DFT results

Crystal, Case, Method, Remark, Result
Si(110) surface with its remaining dangling bonds terminated by H, "reaction GeH3* + H* → GeH2* + H2(g) (elimination from an adsorbed fragment; the group's H leaves with the other site's H) at two bonded surface atoms (Ge-GeH3 and Ge-H), 1.25 nm² slab cell", HSE06-D3(BJ)//r2SCAN+rVV10, "not checked against measurements; may be too high, as the path was followed without spin; the path's product lies well above the lowest", reverse barrier (from the adsorbed products) 0.20 eV
fluorine-terminated bixbyite-type In2O3(111) with a F surface density of 10.1 nm⁻², "etch step *InF4 + *O + HF(g) + HF(g) → *InF4-F + *O-H + HF(g) (HF splitting its H-F bond over InF4 and O, with a second HF as the proton's relay), lateral cell area of 1.78 nm²", HSE06-D3(BJ)//r2SCAN+rVV10, "not checked against measurements; a barrierless path may exist; a higher saddle may lie on the way; the saddle covers only a later part of the step; the saddle covers only part of the step; the saddle may be that of another motion; the surface has many forms, and lower ones may exist", reverse barrier (from the adsorbed products) 0.25 eV
an O vacancy near the interface of orthorhombic Hf0.5Zr0.5O2(100) on amorphous Al2O3, "0.0 Å into the amorphous Al2O3 from interface 1, total charge 0, reaction: among the atoms of the O vacancy + H2, a step that breaks Al-H and Al-H and forms Zr-H and Hf-H", DFT (r2SCAN), "one path at one site in one model; a more direct path may be much lower; a higher saddle may be missing; more than one step, with one saddle converged; the products have a lower arrangement; not checked against measurements", reverse barrier 0.94 eV
amorphous SiO2 with an areal OH density of 4.1 groups/nm², "reaction O-SiH(NMe2)2* → O-SiH(NMeCH2)* + HNMe2 (hydrogen transfer between ligands; following O-H* + SiH(NMe2)3 → O-SiH(NMe2)2* + HNMe2; the grafted Si is bonded to one O of the surface), 1.45 nm² slab cell", ωB97M-V//r2SCAN+rVV10, not checked against measurements; one patch of a glass that a learned potential made; other bonds change too, "reverse barrier (from the adsorbed products) 1.17 eV; overall barrier (largest rise from any state to a later one, desorption included) 2.93 eV"
oxygen vacancy near the a-HfO2/a-InGaZnO4 interface, "2.0 Å into the amorphous InGaZnO4 from interface 2, total charge +1, reaction: H in the O vacancy → the vacancy + H on a nearby anion", HISS, one path at one site in one model; not checked against measurements, reverse barrier 1.63 eV
an O vacancy near the interface of amorphous Al2O3 on amorphous InGa3Zn2O8, "5.1 Å into the amorphous Al2O3 from interface 2, total charge 0, reaction: the O vacancy + H2 → 2 H on its cations", DFT (r2SCAN), one path at one site in one model; not checked against measurements, reverse barrier 1.70 eV
"Si(100) 2×1 with each dimer OH-capped on one atom and H-capped on the other, the OH-capped atoms all on the same side of the row", "etch step (*Si)2(*SiH)Si(OH) + HBr(g) → (*Si)2(*SiH)SiBr + H2O(g) (HBr replacing OH), lateral cell area of 1.18 nm²", rev-vdW-DF2//r2SCAN+rVV10, r2SCAN+rVV10 missed its lab check on barriers; a higher saddle may lie on the way; the saddle covers only a later part of the step; the saddle covers only part of the step, reverse barrier (from the adsorbed products) 0.57 eV
SiO2 on Si(001), "Si dangling bond (backed by three Si, a model of the Pb1 centre) near the interface, 0.6 Å into the Si from interface 2, total charge 0, reaction: Si-H + HF → Si-F + H2", r2SCAN+rVV10, one path at one site in one model; the products have a lower arrangement; not checked against measurements, reverse barrier 1.94 eV; reaction energy (final less initial state) -0.42 eV
nitrogen dangling bond backed by one aluminum and two gallium atoms in the vicinity of the Al2O3/Al0.25Ga0.75N(0001) interface, "1.1 Å into the Al0.25Ga0.75N from interface 2, the N face, (000-1), of Al0.25Ga0.75N against Al2O3, total charge 0, reaction: N• + H2 → N-H + H", HISS, one path at one site in one model; a doubtful saddle; no saddle lies above both ends; not checked against measurements, reverse barrier 0.52 eV
a Ga dangling bond (backed by two As and one O) near the interface of Al2O3 on Ga-terminated GaAs(001), "0.5 Å into the GaAs from interface 2, the lower cation-terminated (001) face of GaAs against Al2O3, total charge +1, reaction: Ga-H + H in a bond of the channel → bare Ga + H2", DFT (r2SCAN), one path at one site in one model; the bonds that change differ from those named; not checked against measurements, reverse barrier 1.10 eV
N dangling bond (backed by three Ga) near the interface of Al2O3 on GaN(0001), "1.1 Å into the GaN from interface 2, the N face, (000-1), of GaN against Al2O3, total charge +1, reaction: among the atoms of N-H + H on an anion, a step that breaks N-H and O-H and forms N-H, Al-O and O-H", DFT (r2SCAN), one path at one site in one model; a more direct path may be much lower; not checked against measurements, reverse barrier 1.77 eV
regular Ga-O bond near the interface of amorphous Al2O3 on β-Ga2O3(-201), "1.8 Å into the β-Ga2O3 from interface 1, total charge 0, reaction: Ga-O + H2 → Ga-H + H-O", hybrid DFT (HSE06), one path at one site in one model; the products have a lower arrangement; not checked against measurements, reverse barrier 0.25 eV